Calculated properties

Task: estimate the r²SCAN+rVV10 result for P63/mmc Ti3Al(10-10) on Im-3m Ta(100).
Answer: W_sep 4.05 J/m2, shortest film–substrate distance 2.47 Å and ΔΦ (Ti3Al relative to Ta) 0.173 eV

Q: What does r²SCAN+rVV10 give for Sm2O2Te (101) covered by NaInSe2 (10-11)?
A: The W_sep is 0.867 J/m2, the shortest film–substrate distance is 2.25 Å and the potential step due to the interface dipole is 0.621 eV.

Task: estimate the r²SCAN+rVV10 result for InP (110) covered by PtAs2 (110), lattice match 2.
Answer: W_sep 1.53 J/m2, shortest film–substrate distance 2.40 Å and potential step due to the interface dipole 0.242 eV

Task: estimate the r²SCAN+rVV10 result for cubic LaAlO3 (110) covered by BaWO4 (101), lattice match 4.
Answer: W_sep 0.817 J/m2, shortest film–substrate distance 2.24 Å and potential step due to the interface dipole -2.53 eV

Task: estimate the r²SCAN+rVV10 result for TiO2 (100) (P4_2/mnm) covered by Hf2N2S (01-11).
Answer: W_sep 1.09 J/m2, shortest film–substrate distance 1.79 Å and potential step due to the interface dipole -0.173 eV

Q: What does r²SCAN+rVV10 give for TiAlN2 (110) [rock salt (100)] covered by Pt (100), lattice match 3?
A: The W_sep is 3.31 J/m2, the shortest film–substrate distance is 2.44 Å and the ΔΦ (Pt relative to TiAlN2) is 3.40 eV.

Task: estimate the r²SCAN+rVV10 result for Cu (111) deposited on Cu2O (111) (cuprite structure) (remark: this method failed a lab check: a work of adhesion's change between two substrates).
Answer: W_sep 2.01 J/m2, interfacial work of adhesion (bounded above by 2γ of the metal) 2.01 J/m2 and Young–Dupré contact angle 85.2 deg

Task: estimate the r²SCAN+rVV10 result for Cu2HgSiS4 (010) covered by Ag (110) (remark: this method failed a lab check: work of separation).
Answer: W_sep 0.804 J/m2

Q: What does r²SCAN+rVV10 give for CuAl2 (110) covered by TaNi3 (001)?
A: The W_sep is 4.14 J/m2, the shortest film–substrate distance is 2.34 Å and the ΔΦ (TaNi3 relative to CuAl2) is 0.463 eV.

Q: What does r²SCAN+rVV10 give for P63/mmc NbSe2(0001) on I41/amd YVO4(100) (remark: this method failed a lab check: work of separation)?
A: The W_sep is 0.386 J/m2.

Q: What does r²SCAN+rVV10 give for YPtSb (100) covered by CaTe (100), lattice match 2?
A: The W_sep is 1.42 J/m2, the shortest film–substrate distance is 2.94 Å and the potential step due to the interface dipole is -0.890 eV.

Q: What does r²SCAN+rVV10 give for MgWO4 (110) covered by RhF3 (10-14)?
A: The W_sep is 2.35 J/m2, the shortest film–substrate distance is 1.91 Å and the potential step due to the interface dipole is 1.50 eV.

Q: What does r²SCAN+rVV10 give for CaF2 (111) covered by TlInS2 (0001)?
A: The W_sep is 0.189 J/m2, the shortest film–substrate distance is 3.28 Å and the potential step due to the interface dipole is 0.185 eV.

Task: estimate the r²SCAN+rVV10 result for Ba4Sb2O (001) covered by Rh (100) (remark: this method failed a lab check: work of separation).
Answer: W_sep 2.00 J/m2

Task: estimate the r²SCAN+rVV10 result for InGaO3 (0001) covered by CsCuO (110).
Answer: W_sep 0.970 J/m2, shortest film–substrate distance 1.92 Å and potential step due to the interface dipole -2.39 eV

Q: What does r²SCAN+rVV10 give for Im-3m Ta(111) on P-421m BaTe3(101), fit 2 (remark: this method failed a lab check: work of separation)?
A: The W_sep is 2.93 J/m2.